r2SCAN molecular dynamics gives one impact of a neutral 25 eV Ar atom on non-crystalline Al2O3 with F, in reconstructed form (incident along the surface normal, impact point 0.1 Å from the centre of the widest gap among the topmost atoms, path 0.39 Å from Al at 1.4 Å below the top and 1.55 Å from O at 0.9 Å below the top, substrate at 0 K) (remark: not checked against measurements; one trajectory, not a mean; a learned potential made the glass) a N_broken (slab bonds, final) of 0.00.